hydroxylated α-Al2O3(0001), with 15.3 bridging OH per nm², reaction O-H* + BCl3 → O-BCl2* + HCl (first ligand exchange), 1.37 nm² cell; ωB97M-V//r2SCAN+rVV10 (remark: not checked against measurements; other bonds change too); reaction energy after desorption of the gaseous product, relative to the separated reactants: -0.79 eV; ΔE_rxn from the separated reactants to the adsorbed products, prior to desorption: -1.32 eV; desorption energy of the gas-phase product: 0.54 eV
OH-terminated amorphous SiO2 (4.1 OH nm⁻²), reaction [C2H3O2]* + MoO2Br2 → Br* + [C2H3O2]MoO2Br at a full inhibitor layer of acetic acid (bound by AcOH + OH* → C2H3O2* + H2O; 3.4 per nm²), cell footprint 1.45 nm²; ωB97M-V//r2SCAN+rVV10 (remark: not checked against measurements; one patch of a glass that a learned potential made; the by-product is still bonded; the slab has a lower form); reaction energy from separated reactants to an intermediate with the byproduct still bound: 0.47 eV
indium gallium zinc oxide (InGaZnO4) (space group P2/m), pair made of the In vacancy and Hf substituting for In (VIn–HfIn), Ga and Zn ordered in rows, charge -1, spin 1/2, on the In site with 6 O at a mean 2.19 Å and the In site with 6 O at a mean 2.19 Å, about C1 symmetry, nucleus: Zn with 5 O at 1.97 to 2.20 Å, 2.02 Å from the atom with the most spin; PBEsol on HSE06 geometries (remark: the isotropic part lacks core polarization); ⁶⁷Zn Fermi contact parameter a: -23.4 MHz; ⁶⁷Zn anisotropic hyperfine constant b (A∥ = a + 2b): 5.95 MHz
gas-phase electron-impact dissociative ionization GaCl(OH2) + e⁻ → Cl⁺ + Ga(OH2) + 2e⁻; PBE0-D3(BJ)//ωB97X-D3(BJ) (remark: not checked against measurements); Eth (thermochemical, 0 K): 17.79 eV